HSE06 predicts that B incorporated on the Se sublattice in zincblende zinc monoselenide (charge state -1, 2 unpaired electrons) (remark: its small supercell probably lowers the symmetry; from a small supercell, whose images affect the defect strongly) has a distance from B to Zn (the 4 nearest Zn) of 2.14 Å and a stretching force constant between B and Zn (the 4 nearest Zn) of 4.3 eV/Å².